{"formula": "hexagonal ScFe3Mn3Sn6", "sg": "#183", "xc": "DFT (PBE)", "spin polarization near the Fermi level [%]": -25.89, "max. atomic spin moment m_s [Bohr magnetons]": 2.499}
{"formula": "B20 RuSi", "xc": "DFT (LDA)", "Poisson's ratio (Voigt–Reuss–Hill average)": 0.290, "polycrystalline P-wave velocity [km s⁻¹]": 6.819, "transverse acoustic velocity v_T in polycrystalline form [km s⁻¹]": 3.711, "Debye temperature Θ_D from the average sound velocity [K]": 527.3}
{"formula": "trigonal MgSnN2", "sg": "#156", "xc": "PET-OMat-S (machine-learned potential)", "formation energy from the elements [eV/atom]": -0.3}
{"formula": "tetragonal K2SnBr6", "case": "+2.4% (001) biaxial strain", "xc": "MACE-MPA-0 (machine-learned potential)", "cell volume per atom [Å³/atom]": 38}
{"formula": "rhombohedral SnSi13", "sg": "#146", "xc": "SCAN", "electron effective mass m* [m_e]": 0.26}
{"formula": "Ca", "sg": "Im-3m", "xc": "DFT (LDA)", "density of states N(E) averaged over approximately E_F ± 0.2 eV [states/eV per atom]": 1.516, "ρ_0λ averaged over transport directions [10⁻¹⁶ Ω m²]": 21.13}
{"formula": "hexagonal InAlTe3", "sg": "#194", "xc": "PBE+D3(BJ)", "cell volume per atom [Å³/atom]": 31}
{"formula": "SrAg2Hg", "sg": "Cmcm", "case": "+1.2% uniaxial strain along [001]", "xc": "DFT (PBE)", "cell volume per atom [Å³/atom]": 25}
{"formula": "monoclinic B3N2Sb", "sg": "#12", "xc": "DFT (LDA)", "cell volume per atom [Å³/atom]": 11}
{"formula": "orthorhombic ZrWC", "sg": "#46", "xc": "PET-OMAD-S (machine-learned potential)", "VRH shear modulus G [GPa]": 118.6, "Young's modulus (Voigt–Reuss–Hill average) [GPa]": 306.6}
{"formula": "rhombohedral PbSnSe2", "sg": "#166", "xc": "DFT (LDA)", "VRH shear modulus G [GPa]": 35.70, "Young's modulus (Voigt–Reuss–Hill average) [GPa]": 89.16, "c11 [GPa]": 104.2, "c12 [GPa]": 27.98, "c13 [GPa]": 44.95, "c33 [GPa]": 88.29}
{"formula": "rhombohedral Bi2Se3", "sg": "#166", "case": "+1% (0001) biaxial strain", "xc": "PBE0", "calculated band gap [eV]": 1.0, "measured": "unstrained Bi2Se3 (rhombohedral, R-3m): band gap = 0.3 eV (single crystal)"}
{"formula": "SiCO4", "sg": "P21", "xc": "DFT (PBEsol)", "formation energy from the elements [eV/atom]": -1.9}
{"formula": "trigonal YAgV3O8", "sg": "#156", "xc": "PBE+U", "formation energy from the elements [eV/atom]": -2.4}
{"formula": "orthorhombic Zr3SnS8", "sg": "#44", "xc": "optB86b-vdW", "calculated band gap [eV]": 0.0}
{"formula": "TiSnS4", "case": "2D form", "xc": "DFT (PBE)", "lattice constant a [Å]": 3.550, "b [Å]": 6.294, "⟨d_NN⟩ [Å]": 2.485, "thickness t measured between outermost atomic centres [Å]": 2.903}